First-principles data

PBEsol + Boltzmann transport with a constant mean free path predicts that Ca2Pd2Ge in Fdd2, orthorhombic (r²SCAN meta-GGA geometry, axes labelled b, a, c from longest to shortest) (remark: the same calculation in r2SCAN missed its lab check; the mean Hall coefficient's sign depends on the scattering that is assumed; so anisotropic that a polycrystal's value can lie far from the mean) has an ordinary R_H (B ∥ a, B → 0, 295 K) of -39.1 ×10⁻¹⁰ m³/C, a low-field Hall coefficient R_0 for H ∥ b at T = 295 K of -20.0 ×10⁻¹⁰ m³/C, a weak-field ordinary Hall constant at 295 K for a c-axis field (positive if hole-like) of -6.70 ×10⁻¹⁰ m³/C and a low-field ordinary Hall constant at 295 K, averaged over field directions (positive if hole-like) of -21.9 ×10⁻¹⁰ m³/C.

r2SCAN + SOC + Boltzmann transport with a constant mean free path gives Nb5Sb4 in I4/m (r2SCAN structure) (remark: the same calculation in r2SCAN missed its lab check) an ordinary R_H (B ∥ a, B → 0, 295 K) of -2.75 ×10⁻¹⁰ m³/C, a weak-field ordinary Hall constant at 295 K for a c-axis field (positive if hole-like) of -12.5 ×10⁻¹⁰ m³/C and a low-field ordinary Hall constant at 295 K, averaged over field directions (positive if hole-like) of -6.01 ×10⁻¹⁰ m³/C.

LAK + Boltzmann transport with a constant relaxation time gives NiRhAs in P4/nmm, tetragonal (r²SCAN geometry) (remark: the same calculation in r2SCAN missed its lab check on Hall coefficients for a constant mean free path) an ordinary R_H (B ∥ a, B → 0, 295 K) of -3.85 ×10⁻¹⁰ m³/C, a weak-field ordinary Hall constant at 295 K for a c-axis field (positive if hole-like) of 2.60 ×10⁻¹⁰ m³/C and a low-field ordinary Hall constant at 295 K, averaged over field directions (positive if hole-like) of -1.70 ×10⁻¹⁰ m³/C.

HSE06 + Boltzmann transport with a constant relaxation time predicts that NbRh in P2/m, monoclinic (at the r2SCAN equilibrium geometry, lattice constants ordered b < a < c) (remark: the same calculation in r2SCAN missed its lab check on Hall coefficients for a constant mean free path; the lattice has imaginary phonons at 295 K in one or more functionals) has a low-field ordinary Hall constant at 295 K, averaged over field directions (positive if hole-like) of 1.21 ×10⁻¹⁰ m³/C.

r2SCAN + SOC + Boltzmann transport with a constant relaxation time predicts that LaRhIn2 in Cmcm, orthorhombic (relaxed using the r2SCAN functional, a the shortest axis and b the longest) (remark: the same calculation in r2SCAN missed its lab check on Hall coefficients for a constant mean free path) has an ordinary R_H (B ∥ a, B → 0, 295 K) of -1.56 ×10⁻¹⁰ m³/C, a low-field Hall coefficient R_0 for H ∥ b at T = 295 K of 7.74 ×10⁻¹⁰ m³/C, a weak-field ordinary Hall constant at 295 K for a c-axis field (positive if hole-like) of 1.45 ×10⁻¹⁰ m³/C and a low-field ordinary Hall constant at 295 K, averaged over field directions (positive if hole-like) of 2.54 ×10⁻¹⁰ m³/C.

r2SCAN + Boltzmann transport with electron-phonon scattering predicts that D022 HfGa3 in I4/mmm, tetragonal (remark: this method missed its lab check on Hall coefficients for a constant mean free path; the functionals disagree on the Hall coefficient's sign) has an ordinary R_H (B ∥ a, B → 0, 295 K) of -0.191 ×10⁻¹⁰ m³/C, a weak-field ordinary Hall constant at 295 K for a c-axis field (positive if hole-like) of 1.05 ×10⁻¹⁰ m³/C, a low-field ordinary Hall constant at 295 K, averaged over field directions (positive if hole-like) of 0.224 ×10⁻¹⁰ m³/C and a Hall mobility μ_H limited by electron-phonon scattering (T = 295 K, from orientationally averaged quantities) of 2.0 cm²/(V s).

r2SCAN + SOC + Boltzmann transport with a constant mean free path gives Ba5Al5Sn in P-6m2, hexagonal (r²SCAN geometry) (remark: the same calculation in r2SCAN missed its lab check) an ordinary R_H (B ∥ a, B → 0, 295 K) of 11.4 ×10⁻¹⁰ m³/C, a weak-field ordinary Hall constant at 295 K for a c-axis field (positive if hole-like) of -5.11 ×10⁻¹⁰ m³/C and a low-field ordinary Hall constant at 295 K, averaged over field directions (positive if hole-like) of 5.89 ×10⁻¹⁰ m³/C.

LAK + Boltzmann transport with a constant relaxation time predicts that La2Ni2I in P-6m2, hexagonal (r²SCAN geometry) (remark: the same calculation in r2SCAN missed its lab check on Hall coefficients for a constant mean free path; without dispersion, so weakly bound layers or chains may lie too far apart; the mean Hall coefficient's sign depends on the scattering that is assumed; so anisotropic that a polycrystal's value can lie far from the mean) has an ordinary R_H (B ∥ a, B → 0, 295 K) of -2.89 ×10⁻¹⁰ m³/C, a weak-field ordinary Hall constant at 295 K for a c-axis field (positive if hole-like) of 10.4 ×10⁻¹⁰ m³/C and a low-field ordinary Hall constant at 295 K, averaged over field directions (positive if hole-like) of 1.54 ×10⁻¹⁰ m³/C.

PBEsol + Boltzmann transport with a constant mean free path predicts that LaRhZn in Pnma, orthorhombic (at the r2SCAN equilibrium geometry, lattice constants ordered b < a < c) (remark: the same calculation in r2SCAN missed its lab check; a component's sign depends on the scattering that is assumed; so anisotropic that a polycrystal's value can lie far from the mean) has an ordinary R_H (B ∥ a, B → 0, 295 K) of -7.42 ×10⁻¹⁰ m³/C, a low-field Hall coefficient R_0 for H ∥ b at T = 295 K of -3.64 ×10⁻¹⁰ m³/C, a weak-field ordinary Hall constant at 295 K for a c-axis field (positive if hole-like) of 0.043 ×10⁻¹⁰ m³/C and a low-field ordinary Hall constant at 295 K, averaged over field directions (positive if hole-like) of -3.67 ×10⁻¹⁰ m³/C.

r2SCAN + SOC + Boltzmann transport with a constant relaxation time gives Hf5Ir3 in P63/mcm, hexagonal (r²SCAN geometry) (remark: the same calculation in r2SCAN missed its lab check on Hall coefficients for a constant mean free path; so anisotropic that a polycrystal's value can lie far from the mean) an ordinary R_H (B ∥ a, B → 0, 295 K) of 0.197 ×10⁻¹⁰ m³/C, a weak-field ordinary Hall constant at 295 K for a c-axis field (positive if hole-like) of -33.1 ×10⁻¹⁰ m³/C and a low-field ordinary Hall constant at 295 K, averaged over field directions (positive if hole-like) of -10.9 ×10⁻¹⁰ m³/C.

HSE06 + Boltzmann transport with a constant mean free path gives Nb7As4 in C2/m, monoclinic (structure optimized with r2SCAN, axes chosen so that a > c > b) (remark: the same calculation in r2SCAN missed its lab check; a component's sign depends on the scattering that is assumed) a low-field ordinary Hall constant at 295 K, averaged over field directions (positive if hole-like) of -0.638 ×10⁻¹⁰ m³/C.

HSE06 + Boltzmann transport with a constant mean free path predicts that SrCd in Pm-3m, cubic (r²SCAN geometry) (remark: the same calculation in r2SCAN missed its lab check) has an ordinary Hall coefficient R_0 in the weak-field limit at 295 K (negative for electron-like carriers) of 0.784 ×10⁻¹⁰ m³/C.

PBEsol + Boltzmann transport with a constant mean free path predicts that Y3Ge5 in Fdd2, orthorhombic (relaxed using the r2SCAN functional, a the shortest axis and b the longest) (remark: the same calculation in r2SCAN missed its lab check; a component's sign depends on the scattering that is assumed; so anisotropic that a polycrystal's value can lie far from the mean) has an ordinary R_H (B ∥ a, B → 0, 295 K) of 6.38 ×10⁻¹⁰ m³/C, a low-field Hall coefficient R_0 for H ∥ b at T = 295 K of 6.71 ×10⁻¹⁰ m³/C, a weak-field ordinary Hall constant at 295 K for a c-axis field (positive if hole-like) of 1.83 ×10⁻¹⁰ m³/C and a low-field ordinary Hall constant at 295 K, averaged over field directions (positive if hole-like) of 4.97 ×10⁻¹⁰ m³/C.

PBEsol + Boltzmann transport with a constant mean free path predicts that BaMg4Ge3 in P4/mmm, tetragonal (r²SCAN geometry) (remark: the same calculation in r2SCAN missed its lab check; the mean Hall coefficient's sign depends on the scattering that is assumed) has an ordinary R_H (B ∥ a, B → 0, 295 K) of 36.3 ×10⁻¹⁰ m³/C, a weak-field ordinary Hall constant at 295 K for a c-axis field (positive if hole-like) of 2.56 ×10⁻¹⁰ m³/C and a low-field ordinary Hall constant at 295 K, averaged over field directions (positive if hole-like) of 25.1 ×10⁻¹⁰ m³/C.

LAK + Boltzmann transport with a constant relaxation time gives BaSi2 in P6/mmm (r2SCAN structure) (remark: the same calculation in r2SCAN missed its lab check on Hall coefficients for a constant mean free path; the lattice has imaginary phonons at 295 K in one or more functionals; so anisotropic that a polycrystal's value can lie far from the mean) an ordinary R_H (B ∥ a, B → 0, 295 K) of -1.63 ×10⁻¹⁰ m³/C, a weak-field ordinary Hall constant at 295 K for a c-axis field (positive if hole-like) of -1.05 ×10⁻¹⁰ m³/C and a low-field ordinary Hall constant at 295 K, averaged over field directions (positive if hole-like) of -1.44 ×10⁻¹⁰ m³/C.

LAK + Boltzmann transport with a constant relaxation time predicts that Ti2GaC MAX phase in P63/mmc, hexagonal (r²SCAN geometry) (remark: the same calculation in r2SCAN missed its lab check on Hall coefficients for a constant mean free path; the mean Hall coefficient's sign depends on the scattering that is assumed; so anisotropic that a polycrystal's value can lie far from the mean) has an ordinary R_H (B ∥ a, B → 0, 295 K) of -4.12 ×10⁻¹⁰ m³/C, a weak-field ordinary Hall constant at 295 K for a c-axis field (positive if hole-like) of 0.784 ×10⁻¹⁰ m³/C and a low-field ordinary Hall constant at 295 K, averaged over field directions (positive if hole-like) of -2.48 ×10⁻¹⁰ m³/C.